First-principles data

Calculations on sulvanite-type Cu3NbTe4 with r2SCAN yield a net magnetic moment μ of 0.00 μB per atom.

With r2SCAN+rVV10, we obtain for TiSi6(BH4)4F24 (C2) a net magnetic moment μ of 0.00 μB per atom.

Calculations on CuSn2As3 (I-4m2) with r2SCAN+rVV10 yield a net magnetic moment μ of 0.00 μB per atom.

Calculations on TiWO5 (P4/n) with r2SCAN yield a net magnetic moment μ of 0.00 μB per atom.